Simulation summary

r2SCAN predicts that Ni3ZnC (space group Pm-3m) has a density of 8.10 g/cm³, an energy above competing phases of 108 meV/atom, a cohesive energy of 4.66 eV/atom and a states at Fermi level of 0.89 per eV per atom. r2SCAN predicts that Hf$_{3}$O$_{8}$Th (space group P1) has a density of 9.83 g/cm³ and a cohesive energy of 7.80 eV/atom. r2SCAN predicts that Ti6AuBi (space group Pm-3) has a volume of 17.4 Å³/atom. r2SCAN gives Li$_{2}$MoO$_{6}$Ra$_{2}$ (space group R$\bar{3}$m) a volume of 13.9 Å³/atom. r2SCAN predicts that Cl$_{11}$Ge$_{4}$Li$_{3}$ (space group P$\bar{1}$) has a volume of 25.0 Å³/atom. r2SCAN gives KLiSeO3 (space group Cc) a density of 2.80 g/cm³, an energy above competing phases of 58 meV/atom and a cohesive energy of 3.84 eV/atom. r2SCAN+D4 predicts that ClDyS (space group Pmmn) (remark: 4f levels left out) has a theoretical band gap of 3.21 eV. PBEsol predicts that CaRu2As2 (space group I4/mmm) has a phonon-limited resistivity at 300 K of 20.4 μΩ cm. r2SCAN predicts that NiAs-type PdSb has a density of 9.19 g/cm³, an energy above competing phases of -33 meV/atom, a cohesive energy of 3.75 eV/atom and a states at Fermi level of 0.41 per eV per atom. When it is measured, the density is 9.41 g/cm³ (sudburyite, calculated from X-ray cell). HSE06 predicts that Ba$_{2}$O$_{6}$PaSc (space group Fm$\bar{3}$m) has a theoretical band gap of 5.43 eV. r2SCAN+rVV10 predicts that CCsNS (space group Pnma) has a net magnetic moment of 0.00 μB/atom. DD-r2SCANH with spin-orbit coupling predicts that cubic SrF2 (space group Fm-3m) has a theoretical band gap of 12.38 eV. r2SCAN, averaged at 300 K predicts that BeGeN$_{2}$ (space group Pna2$_{1}$) has a mean hole mass of 1.29 mₑ. r2SCAN predicts that Be$_{8}$P$_{6}$Sc$_{3}$Si$_{2}$ (space group P$\bar{3}$m1) has a phonon-limited resistivity at 300 K along the best direction in r2SCAN of 31.34 μΩ cm, a ratio of the highest to the lowest resistivity by direction in r2SCAN of 1.18, a phonon-limited resistivity at 77 K by Ziman's formula in r2SCAN of 2.71 μΩ cm, a rise of the phonon-limited resistivity with temperature at 300 K of 0.446 % per K, a Drude lifetime of the electrons at 300 K in r2SCAN of 18.0 fs and a plasma energy in r2SCAN of 2.87 eV. r2SCAN predicts that AuGa$_{4}$Zn$_{4}$ (space group I4/mmm) has a density of 8.48 g/cm³, an energy above competing phases of 130 meV/atom, a cohesive energy of 2.25 eV/atom and a states at Fermi level of 0.29 per eV per atom. the Bethe-Salpeter equation (on r2SCAN's bands) predicts that Cs2CuHCl6 (space group P42/mnm) has a binding energy of the lowest singlet exciton by the Bethe-Salpeter equation of 1.469 eV, a height of the first bright exciton above the lowest singlet of 772 meV, a separation of the lowest singlet from the first that isn't dark of 772 meV, a total oscillator strength of the first bright exciton of 0.17 per nm³, a best-polarised oscillator strength of the first bright exciton of 0.3 per nm³ and a height of the lowest singlet exciton above the lowest triplet of 261.2 meV. r2SCAN+rVV10 predicts that Cd$_{2}$Hg (space group I4/mmm) has a share of sunlight that a flat surface absorbs of 19 %, a plasmonic quality −ε1/ε2 at 633 nm of 0.74 and a reflectance at 633 nm of 74 %. HSE06 gives elpasolite Cl$_{6}$Cs$_{2}$LiLu a formation energy of -2.28 eV/atom. r2SCAN predicts that AsPSiZn (space group Pmm2) has a volume of 20.1 Å³/atom. r2SCAN predicts that H$_{3}$Hf$_{5}$ (space group R$\bar{3}$m) has a volume of 14.8 Å³/atom. r2SCAN gives PaRu2Ga (space group P4/mmm) a volume of 16.5 Å³/atom. LDA gives I$_{2}$Pb (space group P$\bar{3}$m1) a formation energy of -0.59 eV/atom. When I2Pb (P-3m1) is measured, the formation enthalpy is -175.48 kJ/mol, or -0.60624 eV/atom (298 K). r2SCAN predicts that H$_{8}$Rh$_{2}$Ru (space group P4/mmm) has a formation energy of 0.01 eV/atom. HSE06 predicts that O$_{6}$PbSiTe (space group P312) has a theoretical band gap of 4.03 eV. r2SCAN predicts that Nb$_{5}$Pt$_{3}$ (space group C2) has a root-mean-square Fermi velocity of 1.55 10⁵ m/s. r2SCAN+rVV10 predicts that Na$_{2}$OTe$_{2}$Ti$_{2}$ (space group I4/mmm) has a theoretical band gap of 0.00 eV. a learned potential, which relaxed it where DFT didn't predicts that BIrLu (space group P$\bar{6}$2m) has a volume, as a learned potential alone relaxes it of 14.04 Å³ per atom, a formation energy, as a learned potential alone relaxes it of -0.660 eV per atom and an energy above rivals, as a learned potential alone relaxes it of 186 meV per atom. r2SCAN gives Cd$_{4}$LaY (space group Pmmm) (remark: the magnetic order is undecided) a net magnetic moment of 0.04 μB/atom. PBEsol predicts that AsPd (space group Fm$\bar{3}$m) (wavelength: 532, thickness: 10) has a least plasma energy over polarisations of 8.92 eV, a ratio of the second-greatest to the greatest of the three principal plasma energies of 1, a reflectance at 532 nm of 82 %, a plasmonic quality −ε1/ε2 at 532 nm of 2.52, a lightness L* of 93 and a redness a* of -1. HSE06 gives HNbSe$_{2}$ (space group P6$_{3}$/mmc) a theoretical band gap of 1.94 eV. r2SCAN+rVV10 gives Rb$_{2}$Te$_{2}$ (space group P$\bar{6}$2m) a static dielectric constant of 5.8. vdW-DF3-opt2 predicts that AgH$_{3}$Li$_{4}$ (space group I4mm) has a formation energy of -0.35 eV/atom.